First-principles data

| crystal | symmetry | theory | average volume per atom [Å³ per atom] |
|---|---|---|---|
| Ca2FeAlPO3 | P4/nmm, No. 129 | r²SCAN | 12.8 |